When In2CdMg2SiO8 [#8] is calculated with GGA-PBE (remark: doubtful: the cell and its end members may not have kept one structure), the E_mix (ref. Cd3In2SiO8 and Mg3In2SiO8, both Cm) is 6.204 meV atom⁻¹.